Simulation summary

HSE06 (on a learned potential's structures, which DFT didn't relax again where its forces were small, with any size correction from that potential's own relaxations, and in HSE06's lattice) run on Ba3Hf2Nb2O12 (space group Pn-3m), ion: Cu, by: interstitial, directions: 1 finished: copper interstitial migration energy along the most favorable pathway (HSE06) = 3.99 eV
a search for hops corrected in HSE06 (with a learned potential, which alone relaxed some or all structures) run on O14 Rb3 V5 (space group P31m), ion: Cu, by: interstitial, directions: 1 finished: copper interstitial migration energy along the most favorable pathway (HSE06) = 1.07 eV
a search for hops corrected in HSE06 (with a learned potential, which alone relaxed some or all structures) run on Mg2 N4 Si1 Sn1 (space group I4̄2m) (remark: here with no correction for the supercell's size) finished: copper interstitial migration energy along the most favorable pathway (HSE06) = 1.57 eV
HSE06 (on a learned potential's structures, which DFT didn't relax again where its forces were small, with any size correction from that potential's own relaxations, and in HSE06's lattice) run on Al1 La3 O6 (space group Pnma), ion: Cu, by: interstitial, directions: 1 finished: copper interstitial migration energy along the most favorable pathway (HSE06) = 1.88 eV
a search for hops corrected in HSE06 (with a learned potential, which alone relaxed some or all structures) run on hafnium dioxide (space group Pbca) finished: copper interstitial migration energy along the most favorable pathway (HSE06) = 1.94 eV
a search for hops corrected in HSE06 (with a learned potential, which alone relaxed some or all structures) run on Dy1 O4 Pa1 (space group R3̄m) finished: copper interstitial migration energy along the most favorable pathway (HSE06) = 1.38 eV
a search for hops corrected in HSE06 (with a learned potential, which alone relaxed some or all structures) run on lutetium pyrogermanate (space group Pnma) finished: copper interstitial migration energy along the most favorable pathway (HSE06) = 1.47 eV
a search for hops corrected in HSE06 (with a learned potential, which alone relaxed some or all structures) run on Ho2Ge2O7 (space group Fd-3m), ion: Cu, by: interstitial, directions: 1 finished: copper interstitial migration energy along the most favorable pathway (HSE06) = 2.09 eV
HSE06 (on a learned potential's structures, which DFT didn't relax again where its forces were small, with any size correction from that potential's own relaxations, and in HSE06's lattice) run on Mn3(AsO4)2 (space group P4332), ion: Cu, by: interstitial, directions: 1 (remark: here with no correction for the supercell's size) finished: copper interstitial migration energy along the most favorable pathway (HSE06) = 0.77 eV
HSE06 (on a learned potential's structures, which DFT didn't relax again where its forces were small, with any size correction from that potential's own relaxations, and in HSE06's lattice) run on Li1 O4 Si1 Ti1 (space group Cmcm) finished: copper interstitial migration energy along the most favorable pathway (HSE06) = 1.01 eV
a search for hops corrected in HSE06 (with a learned potential, which alone relaxed some or all structures) run on Lu1 O6 Sc3 (space group R3), ion: Cu, by: interstitial, directions: 1 finished: copper interstitial migration energy along the most favorable pathway (HSE06) = 1.20 eV
a search for hops corrected in HSE06 (with a learned potential, which alone relaxed some or all structures) run on Ba3 Lu4 O9 (space group R32) (remark: here with no correction for the supercell's size) finished: copper interstitial migration energy along the most favorable pathway (HSE06) = 1.19 eV
HSE06 (on a learned potential's structures, which DFT didn't relax again where its forces were small, with any size correction from that potential's own relaxations, and in HSE06's lattice) run on neodymium dititanate (space group Fd3̄m), ion: Cu, by: interstitial, directions: 1 finished: copper interstitial migration energy along the most favorable pathway (HSE06) = 1.43 eV
a search for hops corrected in HSE06 (with a learned potential, which alone relaxed some or all structures) run on Mn1 O7 V3 (space group Pnma), ion: Cu, by: interstitial, directions: 1 finished: copper interstitial migration energy along the most favorable pathway (HSE06) = 0.26 eV
a search for hops corrected in HSE06 (with a learned potential, which alone relaxed some or all structures) run on ilmenite-type NiMnO3 (space group R-3), ion: Cu, by: interstitial, directions: 1 finished: copper interstitial migration energy along the most favorable pathway (HSE06) = 2.17 eV
a search for hops corrected in HSE06 (with a learned potential, which alone relaxed some or all structures) run on Bi1 Mg2 O6 Sc1 (space group R3), ion: Cu, by: interstitial, directions: 1 (remark: here with no correction for the supercell's size) finished: copper interstitial migration energy along the most favorable pathway (HSE06) = 1.63 eV